First-principles data

Crystal  Symmetry  Case  Method  Remark  Result
orthorhombic HfNb₂Sb  Cmcm  (001) slab, 7.1 Å film  AM05  -  computed energy band gap 0.00 eV
NaCl-type PuBi  -  (110) slab, 11.1 Å film  DFT-LDA  not the ground state; doubtful: it includes the strain energy of another functional's geometry  surface energy per unit area 1.14 J m⁻²
orthorhombic Ag₂SnSe₃  Fdd2  point defect Vac_Ag⁰ (site 2 of 3), 24-atom cell, from the pure elements  HSE  doubtful: it includes the strain energy of another functional's geometry  formation energy E_f 0.92 eV
cubic Ti₃Sn  Pm3̄m  point defect Bi_Ti, 1 in 24  r²SCAN  -  average nearest-neighbor distance at the 12-coordinate dopant site 3.005 Å; relative change in volume per atom 1.433 %